Calculated properties

According to RPBE on r2SCAN geometries, Y in solid solution in cubic zirconium(III) nitride [Fm-3m] (Δμ_i ≤ 0 and vacancy E_f ≥ 0 as the only bounds on the rich limits, no limits from other compounds) (remark: the same calculation in r2SCAN missed its lab check) has an equilibrium activation energy of diffusion by Zr vacancies, from its most stable site (Zr-rich) of 6.03 eV and an equilibrium activation energy of diffusion by Zr vacancies, from its most stable site (N-rich) of 4.06 eV.
At the PBEsol on r2SCAN geometries level, dissolved Sn in ZrB2 [P6/mmm] (rich limits set by the pure elements or spontaneous vacancies, ignoring other compounds) (remark: the same calculation in r2SCAN missed its lab check; may not be converged with the cell's size; this route is in doubt) shows an equilibrium activation energy of diffusion by Zr vacancies, from its most stable site (Zr-rich) of 11.81 eV and an equilibrium activation energy of diffusion by Zr vacancies, from its most stable site (B-rich) of 7.25 eV.
According to PBEsol on r2SCAN geometries, Os in solid solution in orthorhombic zirconium disilicide [Cmcm] (Δμ_i ≤ 0 and vacancy E_f ≥ 0 as the only bounds on the rich limits, no limits from other compounds) (remark: the same calculation in r2SCAN missed its lab check; this route is in doubt) has an equilibrium activation energy of diffusion by Zr vacancies, from its most stable site (Zr-rich) of 10.63 eV and an equilibrium activation energy of diffusion by Zr vacancies, from its most stable site (Si-rich) of 6.07 eV.